LuAu₂ in I4/mmm, #139 by anisotropic Eliashberg theory in PBEsol -> superconducting critical temperature Tc (anisotropic Migdal–Eliashberg) 0.0 K
OsRhAs₂ in Pmn2₁, #31 by PBEsol -> V/N 15.3 Å3/atom
BiCl₃ in Cmcm, #63 by r²SCAN+D4 -> minimum splitting between the top two valence bands near the VBM 0.00 eV, hole effective mass in the lightest direction 1.42 m_0, effective hole mass mh* along the direction of largest mass 3.20 m_0, vertical energy spacing from the valence band edge to the next band below 0.05 eV, average in-plane hole effective mass 1.67 m_0
NaMg(CO₃)F in P6̄, #174 by r2SCAN -> V/N 11.3 Å3/atom